Formula & Space group & System & Functional & Result \\
\hline
tetragonal HfNbO₄ & I4₁md & - & r2SCAN & hull distance 87 meV atom⁻¹; cohesion energy 7.24 eV per atom; crystallographic density D$_x$ 7.54 g/cc; energy of formation including the spin-orbit interaction -3.209 eV per atom \\
CaFSbZn & P4/nmm & T = 300 K & r2SCAN & intragrain lattice thermal conductivity along a for a grain size of 100 nm 2.0 W/mK; grain-interior phonon thermal conductivity parallel to b at 100 nm grain size 2.0 W/mK; lattice thermal conductivity along the c axis within a single 100 nm grain 0.83 W/mK \\
O$_6$SnTeZn & P321 & T = 300 K & r2SCAN & median phonon MFP for thermal transport 53 nm; median v$_g$ (heat carriers) 3.1 km/s; median τ$_{ph}$ (heat carriers) 16 ps \\
Ag$_2$SSe$_3$Y$_2$ & Cm & - & r2SCAN & ν of the strongest IR band 140 1/cm; infrared intensity I$_{IR}$ of the strongest IR-active phonon 426 km/mol; total IR intensity 2834 km/mol; highest LO frequency of the IR-active modes 300 1/cm \\
KSCN & Pbcm & holes & r2SCAN + SOC & Seebeck coefficient at 300 K and a carrier concentration of 1e+18 cm⁻³ 633 uV/K; Seebeck coefficient at 300 K and a carrier concentration of 1e+19 cm⁻³ 435 uV/K; Seebeck coefficient at 300 K and a carrier concentration of 1e+20 cm⁻³ 242 uV/K; Seebeck coefficient at 300 K and a carrier concentration of 1e+21 cm⁻³ 79 uV/K \\
CoCrO4 & Cmcm & - & r2SCAN+U & phonon cut-off frequency ν$_{max}$ 1004 1/cm; highest LO phonon frequency at Γ 1002 1/cm; average phonon frequency 407 1/cm; Debye temperature from the mean phonon frequency 782 K; largest gap in the phonon spectrum 278 1/cm; ZPE 75.8 meV atom⁻¹ \\
CuAu-ordered AlAs$_2$Ga & P$\bar{4}$m2 & - & r2SCAN + SOC & relaxation-time-normalized electrical conductivity of the undoped crystal at 900 K 0.0015 ×10¹⁸ per Ω m s \\
PbTe$_2$ & Pa$\bar{3}$ & - & r2SCAN+rVV10 & vibrational free energy at 50 K 11 meV atom⁻¹; vibrational free energy at 100 K -1 meV atom⁻¹; vibrational free energy at 200 K -41 meV atom⁻¹; vibrational free energy at 298 K -93 meV atom⁻¹; vibrational free energy at 600 K -296 meV atom⁻¹; vibrational free energy at 1000 K -626 meV atom⁻¹ \\